NaSrMgBiSe in P4/nmm, tetragonal by HSE06 with spin-orbit coupling → computed band gap 0.8 eV
CaTi$_2$C$_{14}$S$_4$ in P$\bar{1}$, triclinic, double counting: fixed, bands: pbesol, kelvin: 600 by PBEsol+DMFT at 600 K with a fixed double counting, paramagnetic → DMFT bandgap E$_g$ in the PM phase 0.0 eV, ratio of the DMFT effective mass to the band mass 1.83, DMFT electronic specific heat coefficient per formula unit 47.1 mJ/(mol K²), DMFT long-time local moment along one axis in the paramagnetic state, maximum over sites 0.72 μ_B, maximum DMFT instantaneous local moment √⟨m_z²⟩ 1.62 μ_B
ScRuN in P4$_2$/mmc, tetragonal by DFT (r2SCAN) → V/N 14 Å³/atom
BaCu2O2 in I41/amd, (101) surface by DFT (r2SCAN) → γ$_{surf}$ 0.8 J m⁻²
Be$_3$SiB$_2$(102) surface in P4$_2$/nmc, tetragonal by DFT (r2SCAN) → E$_{vac}$ − E$_F$ 4.0 eV
Bi$_2$Sb$_2$PoTe$_2$ in R$\bar{3}$m, rhombohedral by r2SCAN+rVV10 → calculated density 7.88 g/cm^3, decomposition energy ΔE$_d$ (compound minus competing phases) 22 meV per atom, cohesive energy (E$_{coh}$) 2.71 eV atom⁻¹, electronic density of states at the Fermi level N(E$_F$) 0.03 per eV per atom
Re$_3$Se$_4$F(110) surface in C2/m, monoclinic by r2SCAN+rVV10 → IP 6.0 eV
RbNaCrSe$_2$ in P2$_1$/m, monoclinic by hybrid DFT (HSE06) → computed direct band gap 2.66 eV